Calculated properties

Mg1 S2 [No. 166] was studied in r2SCAN, where its V/N equals 20.5 A^3/atom.
NaPb7S8 [P4/mmm] was studied in r2SCAN, where its magnetic moment per atom equals 0.00 μ_B/atom.
Co2 Ge2 Lu1 [No. 139] was studied in r2SCAN, where its formation energy from the elements equals -0.50 eV/atom.
Hf1 S4 Se2 Zr1 [No. 6] was studied in HSE06, where its calculated energy gap equals 1.14 eV.
Within r2SCAN, KGaGe [P63/mmc] is found to have a V/N of 27.9 A^3/atom.
K2 S3 Zr1 [No. 36] was studied in PBEsol, where its band gap temperature coefficient near 300 K at fixed lattice equals -0.712 meV/K, its ε∞ (PBEsol) equals 4.5, its static dielectric permittivity εs from the PBEsol functional equals 10.1 and its ⟨ħω⟩ of the polar modes (PBEsol) equals 29 meV.
K2PtI4 [P4/mmm] was studied in HSE06, where its calculated energy gap equals 2.26 eV.
Within HSE06+D3, Cs2Se [Pnma] is found to have a formation energy from the elements of -1.29 eV/atom.
Within r2SCAN, B1 Be1 Re2 [No. 156] is found to have a formation energy from the elements of -0.01 eV/atom.
MoNi3Al4 [Im-3m] was studied in a learned potential, quasi-harmonic to first order, on a structure that the potential relaxed and DFT didn't, where its MLIP-predicted c-axis CTE at 300 K equals 10.5 ppm/K.
Within r2SCAN, from the optical spectrum, Ag2I3Br4 [R-3m] is found to have a ħω_p (Drude) of 1.56 eV.
Within HSE06+D3, potassium tribromide (KBr₃) [No. 166] is found to have a V/N of 31.3 A^3/atom.